Computed values

According to DFT-r2SCAN, the (001) facet of Co-Pd compound Co<sub>2</sub>Pd [I4/mmm, #139] has a specific surface energy of 1.93 J/m^2.